{"formula": "Ag4La3Si4", "sg": "Immm, #71", "xc": "DFT (r2SCAN)", "elastic modulus c11 [GPa]": 134, "elastic modulus c12 [GPa]": 46.9, "elastic modulus c13 [GPa]": 59.4, "elastic modulus c22 [GPa]": 160, "elastic modulus c23 [GPa]": 67.4, "elastic modulus c33 [GPa]": 146}
{"formula": "LaNi2Zn10", "sg": "Fmmm", "xc": "DFT (r2SCAN)", "elastic modulus c44 [GPa]": 67.9, "elastic modulus c55 [GPa]": 43.2, "elastic modulus c66 [GPa]": 23.2}
{"formula": "Sr2ZnPN", "sg": "P21/m", "xc": "DFT (r2SCAN)", "elastic modulus c44 [GPa]": 35.3, "elastic modulus c55 [GPa]": 32.4, "elastic modulus c66 [GPa]": 36.8, "elastic modulus c15 [GPa]": 3.5, "elastic modulus c25 [GPa]": 1.4, "elastic modulus c35 [GPa]": 8.9}
{"formula": "NiRu2Ga3", "sg": "Cmmm", "xc": "DFT (r2SCAN)", "elastic modulus c11 [GPa]": 348, "elastic modulus c12 [GPa]": 143, "elastic modulus c13 [GPa]": 162, "elastic modulus c22 [GPa]": 311, "elastic modulus c23 [GPa]": 134, "elastic modulus c33 [GPa]": 325}
{"formula": "Bi3Pt2Mg8", "sg": "Cmmm, #65", "xc": "DFT (r2SCAN)", "remark": "elastically unstable", "elastic modulus c11 [GPa]": 88.8, "elastic modulus c12 [GPa]": 30.1, "elastic modulus c13 [GPa]": 36.9, "elastic modulus c22 [GPa]": 94.6, "elastic modulus c23 [GPa]": 47.6, "elastic modulus c33 [GPa]": 97.2}
{"formula": "YbAl2Ge2", "sg": "P-3m1", "xc": "DFT (r2SCAN)", "elastic modulus c11 [GPa]": 137, "elastic modulus c12 [GPa]": 52.5, "elastic modulus c13 [GPa]": 33.8, "elastic modulus c33 [GPa]": 108, "elastic modulus c44 [GPa]": 48.2, "elastic modulus c14 [GPa]": 9.1}
{"formula": "YCa2", "sg": "Cmcm, #63", "xc": "DFT (r2SCAN)", "elastic modulus c11 [GPa]": 47.2, "elastic modulus c12 [GPa]": 18.2, "elastic modulus c13 [GPa]": 8.9, "elastic modulus c22 [GPa]": 43.7, "elastic modulus c23 [GPa]": 8.7, "elastic modulus c33 [GPa]": 50.1}
{"formula": "Y2Ni3RuSi4", "sg": "P-4m2", "xc": "DFT (r2SCAN)", "elastic modulus c11 [GPa]": 278, "elastic modulus c12 [GPa]": 86.9, "elastic modulus c13 [GPa]": 110, "elastic modulus c33 [GPa]": 245, "elastic modulus c44 [GPa]": 99.8, "elastic modulus c66 [GPa]": 88.2}